r²SCAN predicts that cleavage fracture on a (0001) plane decorated with Ni_Ru substitutional defects in elemental ruthenium (Ru) (space group P63/mmc) (3.95 Ni per nm² or 1 per 4 primitive cells of the plane, neutral cell, cut between atomic planes 2.13 Å apart) has a normal traction Tn at rigid opening δ = 0.25 Å of 30.9 GPa, a normal traction Tn at rigid opening δ = 0.45 Å of 37.1 GPa, a normal traction Tn at rigid opening δ = 0.52 Å of 37.4 GPa, a normal traction Tn at rigid opening δ = 0.65 Å of 36.6 GPa, a normal traction Tn at rigid opening δ = 0.9 Å of 32.1 GPa and a normal traction Tn at rigid opening δ = 1.4 Å of 19.9 GPa. r²SCAN gives cleavage on the (111) plane of AlN (space group F-43m) (cut between atomic planes 1.89 Å apart, with Al outermost on one side and N on the other) a normal traction Tn at rigid opening δ = 1.4 Å of 36.1 GPa, a normal traction Tn at rigid opening δ = 1.9 Å of 14.9 GPa, a normal traction Tn at rigid opening δ = 2.6 Å of 3.30 GPa and a normal traction Tn at rigid opening δ = 3.6 Å of 0.57 GPa. r²SCAN predicts that brittle cleavage parallel to the (0001) crystallographic plane of molybdenum monocarbide (MoC) (space group P-6m2) (WC-type structure, cut between atomic planes 1.41 Å apart, with Mo outermost on one side and C on the other) has a normal traction Tn at rigid opening δ = 0.15 Å of 47.5 GPa, a normal traction Tn at rigid opening δ = 0.3 Å of 74.3 GPa, a normal traction Tn at rigid opening δ = 0.45 Å of 86.1 GPa, a normal traction Tn at rigid opening δ = 0.56 Å of 88.2 GPa, a normal traction Tn at rigid opening δ = 0.6 Å of 87.9 GPa and a normal traction Tn at rigid opening δ = 0.8 Å of 80.6 GPa. GGA-PBEsol predicts that cleavage fracture on a (0001) plane decorated with Ir_Co substitutional defects in cobalt metal (Co) (space group P63/mmc) (4.78 Ir per nm² or 1 per 4 primitive cells of the plane, neutral cell, cut between atomic planes 1.98 Å apart) has a normal traction Tn at rigid opening δ = 0.25 Å of 29.0 GPa, a normal traction Tn at rigid opening δ = 0.45 Å of 35.6 GPa, a normal traction Tn at rigid opening δ = 0.52 Å of 36.0 GPa, a normal traction Tn at rigid opening δ = 0.65 Å of 35.1 GPa, a normal traction Tn at rigid opening δ = 0.9 Å of 29.9 GPa and a normal traction Tn at rigid opening δ = 1.4 Å of 17.4 GPa.